When CdS [P6₃mc] (wurtzite phase, under pure shear stress on the (0001) plane in the [2-1-10] direction) is calculated with r²SCAN, the shortest Cd-S distance (among the unstrained crystal's neighbours, at the highest stress) is 2.53 Å and the longest Cd-S distance (among the unstrained crystal's neighbours, at the highest stress) is 2.59 Å.